Simulation summary

crystal & space group & case & theory & remark & result \\
\hline
Y2NiB10 & Pbam & - & DFT (r2SCAN) & - & volume per atom 9.8 Å³ per atom \\
Pt3B & P2221 & (010) surface, slab: large & DFT (r2SCAN) & - & ΔE_H* (r2SCAN) -0.37 eV; ΔE_S* (r2SCAN) -1.01 eV; E$_{ads}$(H) − E$_{ads}$(S) (r2SCAN) 0.63 eV \\
cadmium metagermanate ilmenite & - & - & NEVPT2 & - & Ni(II) ³T2 crystal-field band energy 0.64 eV; ³T1(F) crystal-field transition energy of divalent nickel 1.11 eV; energy of the ³T_1(³P) absorption band of Ni²⁺ 2.84 eV \\
CsGaS$_3$ & P2$_1$/c & - & DFT (r2SCAN) & - & crystal density 3.32 g cm⁻³; energy relative to competing phases 7 meV/atom; cohesive energy 3.46 eV per atom \\
RaCd$_{30}$S$_{31}$ & R-3 & - & DFT-PBEsol & - & total magnetic moment per atom 0.00 μ_B/atom \\
Cs$_2$NiC$_2$ & P-3m1 & (10-10)-oriented surface & RPBE & relaxed again to a volume 14% larger than its try's & RPBE ΔE$_{ads}$(*H) 0.22 eV \\
SnGe$_7$ & P-43m & (210)-oriented surface & DFT (r2SCAN) & - & E$_{surf}$ 1.01 J/m2 \\
CuAl$_3$ & P4/mmm & (102)-oriented surface & DFT (r2SCAN) & - & E$_{surf}$ 0.97 J/m2 \\
Ti$_3$NbC$_4$ & Cmmm & - & DFT (r2SCAN) & - & volume per atom 10.5 Å³ per atom \\
CrAlB$_4$ & P6/mmm & - & DFT (r2SCAN) & - & total magnetic moment per atom 0.00 μ_B/atom \\
AuMn$_{2}$Te$_{6}$ & P2$_{1}$/c & - & DFT (r2SCAN) & - & compression modulus 44 GPa \\
Pt$_3$Si$_7$ & Im-3m & - & DFT (r2SCAN) & - & crystal density 8.19 g cm⁻³; energy relative to competing phases 298 meV/atom; cohesive energy 5.09 eV per atom; total DOS at the Fermi energy 0.23 per eV per atom \\